Calculated properties

Compound & Space group & System & Method & Remark & Result \\
\hline
Pt2GeO6 & C2/m & electrons & r2SCAN with spin–orbit coupling & - & S at carrier concentration 1e+18 cm⁻³ and T = 900 K -690 μV K⁻¹; S at carrier concentration 1e+19 cm⁻³ and T = 900 K -492 μV K⁻¹; S at carrier concentration 1e+20 cm⁻³ and T = 900 K -301 μV K⁻¹; S at carrier concentration 1e+21 cm⁻³ and T = 900 K -152 μV K⁻¹ \\
Ga2Te3 & Cc & holes & r2SCAN with spin–orbit coupling & The undoped crystal's own electrons and holes change the coefficient by 10 μV/K or more up to 10¹⁸ per cm³ at 900 K, and the second set's often at heavier doping and lower temperature too. Those values hang on the gap, and on giving electrons and holes the same relaxation time. r2SCAN usually makes a gap too narrow. HSE06 gives these bands a gap of 1.15 eV & S at carrier concentration 1e+18 cm⁻³ and T = 900 K 317 μV K⁻¹; S at carrier concentration 1e+19 cm⁻³ and T = 900 K 390 μV K⁻¹; S at carrier concentration 1e+20 cm⁻³ and T = 900 K 216 μV K⁻¹; S at carrier concentration 1e+21 cm⁻³ and T = 900 K 87 μV K⁻¹ \\
Ba₂BiInO₆ & Fm3̄m, cubic & hole transport & HSE06 with spin–orbit coupling & - & S at carrier concentration 1e+18 cm⁻³ and T = 900 K 161 μV K⁻¹; S at carrier concentration 1e+19 cm⁻³ and T = 900 K 617 μV K⁻¹; S at carrier concentration 1e+20 cm⁻³ and T = 900 K 434 μV K⁻¹; S at carrier concentration 1e+21 cm⁻³ and T = 900 K 243 μV K⁻¹ \\
BaP₂ & P2₁/c, monoclinic & hole transport & HSE06 with spin–orbit coupling & - & S at carrier concentration 1e+18 cm⁻³ and T = 900 K 695 μV K⁻¹; S at carrier concentration 1e+19 cm⁻³ and T = 900 K 552 μV K⁻¹; S at carrier concentration 1e+20 cm⁻³ and T = 900 K 356 μV K⁻¹; S at carrier concentration 1e+21 cm⁻³ and T = 900 K 170 μV K⁻¹ \\
CsGeTaS₅ & P1̄, triclinic & conduction electrons & r2SCAN with spin–orbit coupling & The undoped crystal's own electrons and holes change the coefficient by 10 μV/K or more up to 10¹⁸ per cm³ at 900 K, and the second set's often at heavier doping and lower temperature too. Those values hang on the gap, and on giving electrons and holes the same relaxation time. r2SCAN usually makes a gap too narrow. HSE06 gives these bands a gap of 1.70 eV & S at carrier concentration 1e+18 cm⁻³ and T = 900 K -627 μV K⁻¹; S at carrier concentration 1e+19 cm⁻³ and T = 900 K -442 μV K⁻¹; S at carrier concentration 1e+20 cm⁻³ and T = 900 K -245 μV K⁻¹; S at carrier concentration 1e+21 cm⁻³ and T = 900 K -54 μV K⁻¹ \\
NbCoSn & F4̄3m, cubic & conduction electrons & HSE06 with spin–orbit coupling & - & S at carrier concentration 1e+18 cm⁻³ and T = 900 K -724 μV K⁻¹; S at carrier concentration 1e+19 cm⁻³ and T = 900 K -540 μV K⁻¹; S at carrier concentration 1e+20 cm⁻³ and T = 900 K -344 μV K⁻¹; S at carrier concentration 1e+21 cm⁻³ and T = 900 K -166 μV K⁻¹ \\
HfTi2Pd4Sb4 & I-42m & holes & r2SCAN with spin–orbit coupling & The undoped crystal's own electrons and holes change the coefficient by 10 μV/K or more up to 10¹⁸ per cm³ at 600 K and up to 10¹⁹ at 900 K, and the second set's often at heavier doping and lower temperature too. Those values hang on the gap, and on giving electrons and holes the same relaxation time & S at carrier concentration 1e+18 cm⁻³ and T = 900 K 111 μV K⁻¹; S at carrier concentration 1e+19 cm⁻³ and T = 900 K 364 μV K⁻¹; S at carrier concentration 1e+20 cm⁻³ and T = 900 K 377 μV K⁻¹; S at carrier concentration 1e+21 cm⁻³ and T = 900 K 190 μV K⁻¹ \\
KSb2(PO4)(SO4)2 & P-1 & electrons & r2SCAN with spin–orbit coupling & - & S at carrier concentration 1e+18 cm⁻³ and T = 900 K -725 μV K⁻¹; S at carrier concentration 1e+19 cm⁻³ and T = 900 K -527 μV K⁻¹; S at carrier concentration 1e+20 cm⁻³ and T = 900 K -329 μV K⁻¹; S at carrier concentration 1e+21 cm⁻³ and T = 900 K -134 μV K⁻¹ \\
double perovskite Ba₂CaWO₆ & Fm3̄m, cubic & hole transport & HSE06 with spin–orbit coupling & - & S at carrier concentration 1e+18 cm⁻³ and T = 900 K 855 μV K⁻¹; S at carrier concentration 1e+19 cm⁻³ and T = 900 K 656 μV K⁻¹; S at carrier concentration 1e+20 cm⁻³ and T = 900 K 458 μV K⁻¹; S at carrier concentration 1e+21 cm⁻³ and T = 900 K 259 μV K⁻¹ \\
NaLi₃(NH₂)₄ & I4̄, tetragonal & hole transport & HSE06 with spin–orbit coupling & - & S at carrier concentration 1e+18 cm⁻³ and T = 900 K 881 μV K⁻¹; S at carrier concentration 1e+19 cm⁻³ and T = 900 K 682 μV K⁻¹; S at carrier concentration 1e+20 cm⁻³ and T = 900 K 484 μV K⁻¹; S at carrier concentration 1e+21 cm⁻³ and T = 900 K 284 μV K⁻¹ \\
BaZnCr₂O₈ & R3̄, rhombohedral & conduction electrons & HSE06 with spin–orbit coupling & The electrons are so heavy that they may hop rather than move in bands, which the calculation assumes & S at carrier concentration 1e+18 cm⁻³ and T = 900 K -842 μV K⁻¹; S at carrier concentration 1e+19 cm⁻³ and T = 900 K -644 μV K⁻¹; S at carrier concentration 1e+20 cm⁻³ and T = 900 K -445 μV K⁻¹; S at carrier concentration 1e+21 cm⁻³ and T = 900 K -247 μV K⁻¹ \\
In₃SbS₆ & P2₁/m, monoclinic & conduction electrons & HSE06 with spin–orbit coupling & - & S at carrier concentration 1e+18 cm⁻³ and T = 900 K -679 μV K⁻¹; S at carrier concentration 1e+19 cm⁻³ and T = 900 K -481 μV K⁻¹; S at carrier concentration 1e+20 cm⁻³ and T = 900 K -286 μV K⁻¹; S at carrier concentration 1e+21 cm⁻³ and T = 900 K -118 μV K⁻¹ \\
Al3BC & P63/mmc & holes & r2SCAN with spin–orbit coupling & The undoped crystal's own electrons and holes change the coefficient by 10 μV/K or more up to 10¹⁸ per cm³ at 600 K and up to 10¹⁹ at 900 K, and the second set's often at heavier doping and lower temperature too. Those values hang on the gap, and on giving electrons and holes the same relaxation time. r2SCAN usually makes a gap too narrow. HSE06 gives these bands a gap of 0.99 eV & S at carrier concentration 1e+18 cm⁻³ and T = 900 K 18 μV K⁻¹; S at carrier concentration 1e+19 cm⁻³ and T = 900 K 432 μV K⁻¹; S at carrier concentration 1e+20 cm⁻³ and T = 900 K 281 μV K⁻¹; S at carrier concentration 1e+21 cm⁻³ and T = 900 K 102 μV K⁻¹ \\
CsLiF₂ & C2/c, monoclinic & hole transport & HSE06 with spin–orbit coupling & The holes are so heavy that they may hop rather than move in bands, which the calculation assumes & S at carrier concentration 1e+18 cm⁻³ and T = 900 K 914 μV K⁻¹; S at carrier concentration 1e+19 cm⁻³ and T = 900 K 716 μV K⁻¹; S at carrier concentration 1e+20 cm⁻³ and T = 900 K 517 μV K⁻¹; S at carrier concentration 1e+21 cm⁻³ and T = 900 K 320 μV K⁻¹ \\
MgTe & R3m, rhombohedral & hole transport & r2SCAN with spin–orbit coupling & - & S at carrier concentration 1e+18 cm⁻³ and T = 900 K 695 μV K⁻¹; S at carrier concentration 1e+19 cm⁻³ and T = 900 K 497 μV K⁻¹; S at carrier concentration 1e+20 cm⁻³ and T = 900 K 301 μV K⁻¹; S at carrier concentration 1e+21 cm⁻³ and T = 900 K 125 μV K⁻¹ \\
CdSnSbP & I2₁2₁2₁, orthorhombic & hole transport & r2SCAN with spin–orbit coupling & The undoped crystal's own electrons and holes change the coefficient by 10 μV/K or more up to 10¹⁸ per cm³ at 300 K, up to 10¹⁹ at 600 K and up to 10²⁰ at 900 K, and the second set's often at heavier doping and lower temperature too. Those values, of which some even have their sign reversed, hang on the gap, and on giving electrons and holes the same relaxation time. r2SCAN usually makes a gap too narrow. HSE06 gives these bands a gap of 0.28 eV & S at carrier concentration 1e+18 cm⁻³ and T = 900 K -61 μV K⁻¹; S at carrier concentration 1e+19 cm⁻³ and T = 900 K 50 μV K⁻¹; S at carrier concentration 1e+20 cm⁻³ and T = 900 K 211 μV K⁻¹; S at carrier concentration 1e+21 cm⁻³ and T = 900 K 105 μV K⁻¹ \\
AuSiP & R3m, rhombohedral & hole transport & r2SCAN with spin–orbit coupling & The undoped crystal's own electrons and holes change the coefficient by 10 μV/K or more up to 10¹⁹ per cm³ at 900 K, and the second set's often at heavier doping and lower temperature too. Those values hang on the gap, and on giving electrons and holes the same relaxation time. r2SCAN usually makes a gap too narrow. HSE06 gives these bands a gap of 1.34 eV & S at carrier concentration 1e+18 cm⁻³ and T = 900 K 308 μV K⁻¹; S at carrier concentration 1e+19 cm⁻³ and T = 900 K 628 μV K⁻¹; S at carrier concentration 1e+20 cm⁻³ and T = 900 K 440 μV K⁻¹; S at carrier concentration 1e+21 cm⁻³ and T = 900 K 242 μV K⁻¹ \\
CdZn₃O₄ & P3m1, trigonal & conduction electrons & HSE06 with spin–orbit coupling & - & S at carrier concentration 1e+18 cm⁻³ and T = 900 K -457 μV K⁻¹; S at carrier concentration 1e+19 cm⁻³ and T = 900 K -264 μV K⁻¹; S at carrier concentration 1e+20 cm⁻³ and T = 900 K -103 μV K⁻¹ \\
LaAg2BiS4 & P2/m & holes & HSE06 with spin–orbit coupling & - & S at carrier concentration 1e+18 cm⁻³ and T = 900 K 652 μV K⁻¹; S at carrier concentration 1e+19 cm⁻³ and T = 900 K 475 μV K⁻¹; S at carrier concentration 1e+20 cm⁻³ and T = 900 K 282 μV K⁻¹; S at carrier concentration 1e+21 cm⁻³ and T = 900 K 102 μV K⁻¹ \\
ZnIn₂SeS₃ & P1, triclinic & conduction electrons & HSE06 with spin–orbit coupling & - & S at carrier concentration 1e+18 cm⁻³ and T = 900 K -439 μV K⁻¹; S at carrier concentration 1e+19 cm⁻³ and T = 900 K -247 μV K⁻¹; S at carrier concentration 1e+20 cm⁻³ and T = 900 K -93 μV K⁻¹ \\
Ba2Cu2S3 & C2/m & electrons & HSE06 with spin–orbit coupling & - & S at carrier concentration 1e+18 cm⁻³ and T = 900 K -600 μV K⁻¹; S at carrier concentration 1e+19 cm⁻³ and T = 900 K -402 μV K⁻¹; S at carrier concentration 1e+20 cm⁻³ and T = 900 K -213 μV K⁻¹; S at carrier concentration 1e+21 cm⁻³ and T = 900 K -75 μV K⁻¹ \\
SrAg₄Sb₂ & R3̄m, rhombohedral & conduction electrons & r2SCAN with spin–orbit coupling & The undoped crystal's own electrons and holes change the coefficient by 10 μV/K or more up to 10²¹ per cm³ at 300 K, up to 10²¹ at 600 K and up to 10²¹ at 900 K, and the second set's often at heavier doping and lower temperature too. Those values hang on the overlap, and on giving electrons and holes the same relaxation time. r2SCAN can close a real gap. HSE06 gives these bands no gap & S at carrier concentration 1e+18 cm⁻³ and T = 900 K -28 μV K⁻¹; S at carrier concentration 1e+19 cm⁻³ and T = 900 K -28 μV K⁻¹; S at carrier concentration 1e+20 cm⁻³ and T = 900 K -30 μV K⁻¹; S at carrier concentration 1e+21 cm⁻³ and T = 900 K -35 μV K⁻¹ \\
HfS₃ & Cmcm, orthorhombic & hole transport & HSE06 with spin–orbit coupling & - & S at carrier concentration 1e+18 cm⁻³ and T = 900 K 726 μV K⁻¹; S at carrier concentration 1e+19 cm⁻³ and T = 900 K 528 μV K⁻¹; S at carrier concentration 1e+20 cm⁻³ and T = 900 K 337 μV K⁻¹; S at carrier concentration 1e+21 cm⁻³ and T = 900 K 174 μV K⁻¹ \\
Tb2O2Te & I4/mmm & holes & DFT-HSE06 & - & S at carrier concentration 1e+18 cm⁻³ and T = 900 K 724 μV K⁻¹; S at carrier concentration 1e+19 cm⁻³ and T = 900 K 526 μV K⁻¹; S at carrier concentration 1e+20 cm⁻³ and T = 900 K 328 μV K⁻¹; S at carrier concentration 1e+21 cm⁻³ and T = 900 K 139 μV K⁻¹ \\
Sn₂OF₅ & C2/m, monoclinic & conduction electrons & HSE06 with spin–orbit coupling & - & S at carrier concentration 1e+18 cm⁻³ and T = 900 K -546 μV K⁻¹; S at carrier concentration 1e+19 cm⁻³ and T = 900 K -350 μV K⁻¹; S at carrier concentration 1e+20 cm⁻³ and T = 900 K -166 μV K⁻¹ \\
AgHg₂AlSe₄ & I4̄2m, tetragonal & hole transport & r2SCAN with spin–orbit coupling & The undoped crystal's own electrons and holes change the coefficient by 10 μV/K or more up to 10¹⁹ per cm³ at 600 K and up to 10²⁰ at 900 K, and the second set's often at heavier doping and lower temperature too. Those values, of which some even have their sign reversed, hang on the gap, and on giving electrons and holes the same relaxation time. r2SCAN usually makes a gap too narrow. HSE06 gives these bands a gap of 0.93 eV & S at carrier concentration 1e+18 cm⁻³ and T = 900 K -165 μV K⁻¹; S at carrier concentration 1e+19 cm⁻³ and T = 900 K 76 μV K⁻¹; S at carrier concentration 1e+20 cm⁻³ and T = 900 K 365 μV K⁻¹; S at carrier concentration 1e+21 cm⁻³ and T = 900 K 188 μV K⁻¹ \\
Y₃IrO₆ & R3̄, rhombohedral & hole transport & HSE06 with spin–orbit coupling & The holes are so heavy that they may hop rather than move in bands, which the calculation assumes & S at carrier concentration 1e+18 cm⁻³ and T = 900 K 771 μV K⁻¹; S at carrier concentration 1e+19 cm⁻³ and T = 900 K 573 μV K⁻¹; S at carrier concentration 1e+20 cm⁻³ and T = 900 K 374 μV K⁻¹; S at carrier concentration 1e+21 cm⁻³ and T = 900 K 166 μV K⁻¹ \\
Zn2Si2SbAs3 & C2 & electrons & r2SCAN with spin–orbit coupling & - & S at carrier concentration 1e+18 cm⁻³ and T = 900 K -568 μV K⁻¹; S at carrier concentration 1e+19 cm⁻³ and T = 900 K -388 μV K⁻¹; S at carrier concentration 1e+20 cm⁻³ and T = 900 K -236 μV K⁻¹; S at carrier concentration 1e+21 cm⁻³ and T = 900 K -120 μV K⁻¹ \\
AgAuTe & C2/m, monoclinic & hole transport & HSE06 with spin–orbit coupling & - & S at carrier concentration 1e+18 cm⁻³ and T = 900 K 16 μV K⁻¹; S at carrier concentration 1e+19 cm⁻³ and T = 900 K 16 μV K⁻¹; S at carrier concentration 1e+20 cm⁻³ and T = 900 K 19 μV K⁻¹; S at carrier concentration 1e+21 cm⁻³ and T = 900 K 35 μV K⁻¹ \\
LaInSe₂ & Amm2, orthorhombic & conduction electrons & HSE06 with spin–orbit coupling & - & S at carrier concentration 1e+18 cm⁻³ and T = 900 K 25 μV K⁻¹; S at carrier concentration 1e+19 cm⁻³ and T = 900 K -114 μV K⁻¹; S at carrier concentration 1e+20 cm⁻³ and T = 900 K -235 μV K⁻¹; S at carrier concentration 1e+21 cm⁻³ and T = 900 K -91 μV K⁻¹ \\
LiInRh₄O₈ & F4̄3m, cubic & hole transport & HSE06 with spin–orbit coupling & - & S at carrier concentration 1e+18 cm⁻³ and T = 900 K 888 μV K⁻¹; S at carrier concentration 1e+19 cm⁻³ and T = 900 K 690 μV K⁻¹; S at carrier concentration 1e+20 cm⁻³ and T = 900 K 491 μV K⁻¹; S at carrier concentration 1e+21 cm⁻³ and T = 900 K 294 μV K⁻¹ \\
double perovskite Ba₂ScTaO₆ & - & conduction electrons & HSE06 with spin–orbit coupling & - & S at carrier concentration 1e+18 cm⁻³ and T = 900 K -715 μV K⁻¹; S at carrier concentration 1e+19 cm⁻³ and T = 900 K -517 μV K⁻¹; S at carrier concentration 1e+20 cm⁻³ and T = 900 K -323 μV K⁻¹; S at carrier concentration 1e+21 cm⁻³ and T = 900 K -153 μV K⁻¹ \\